DFT results

We ran r2SCAN on a (11-28) slab of Th2NiP2 (P63/mmc, no. 194) (NM calculation) and found that its work function is 3.0 eV. We ran r2SCAN on Mg17Al11Sn (Cm, no. 8) and found that its volume is 20 Å³ per atom. When Hf6Ni16Ge7 (Fm-3m, no. 225) is calculated with r2SCAN, the net moment is 0.0 μB per atom. When NaNb8O14 (Pbam, no. 55) is calculated with r2SCAN, the volume is 12 Å³ per atom. When MgGa35N36 (P3m1, no. 156) (NM calculation) is calculated with r2SCAN, the density is 6.00 g/cm³, the cohesive energy is 4.43 eV/atom and the states at Fermi level is 0.14 per eV per atom. When a (001) slab of Bi2OSe2 (P4/nmm, no. 129) is calculated with the study of adsorption in HSE06 (starting from r2SCAN+rVV10's structures), the adsorption energy of H by HSE06 is 1.25 eV. When CrB-type SrGe is calculated with r2SCAN+rVV10, the net moment is 0.0 μB per atom. When a (311) slab of spinel CdFe2O4 (Fd-3m, no. 227) is calculated with r2SCAN+U+rVV10 (remark: may be polar), the surface energy is 1.5 J/m².